DFT results

[DFT-r2SCAN] Pd4Cu3Al2 (I4/mmm), (105) surface: surface formation energy = 1.71 J/m²
[DFT-r2SCAN] SrRhBi (No. 62), (101) slab: surface formation energy = 0.62 J/m²
[r2SCAN+rVV10] Nb6MoRu (No. 139), (105) slab: surface formation energy = 3.18 J/m²
[DFT-r2SCAN] Zr4AsTe5 (No. 12), (100) slab: surface formation energy = 0.05 J/m²
[DFT-r2SCAN] Tm2TeO6 (No. 136), (110) slab: surface formation energy = 1.37 J/m²
[DFT-r2SCAN] antifluorite Mg2Ge, (331) slab: surface formation energy = 0.83 J/m²
[r2SCAN+rVV10] Sr6Nb2O11 (No. 1), (-111) slab (remark: perhaps lowered by a distortion): surface formation energy = 1.21 J/m²
[DFT-r2SCAN] Pd2InGa (P63/mmc), (20-23) surface: surface formation energy = 1.25 J/m²